Computed values

gaseous ZrCl4(NCMe), name: (acetonitrile)tetrachlorozirconium by ωB97M-V//ωB97X-D3(BJ) -> Zr 4d AO contribution to the excess-electron MO (rearranged anion) 29 %, N 2p AO contribution to the excess-electron MO (rearranged anion) 28 %, C 2p AO contribution to the excess-electron MO (rearranged anion) 17 %, Cl 3p AO contribution to the excess-electron MO (rearranged anion) 13 %, added-electron MO fraction not in occupied free-atom subshells, rearranged anion 7 %, √⟨r²⟩ for the orbital holding the added electron in the rearranged anion 2.0 Å